Computed values

Formula, Space group, Method, Theoretical energy gap [eV]
Gd4Te3Se4, C2/m, HSE, 2.12
Co4Ni2Pd3, No. 12, HSE, 0.00
CoTa3(PO4)6, No. 1, HSE, 3.34
Ca2AsPO7, No. 8, HSE, 6.22
MnAlTeO6, C2/c, HSE, 2.33
GeTa2O6, No. 9, GW (G0W0@r²SCAN), 4.03
NaCuZrTeSe2, Cmcm, HSE, 0.33
SrPtAuSb2, No. 11, r²SCAN, 0.00
EuHfO3Cl, No. 12, HSE, 3.14
Mg3HgPo4, No. 215, HSE, 0.89
Ba6CuAu3, No. 11, r²SCAN, 0.00
Cs3Ca2H7, No. 65, HSE, 3.78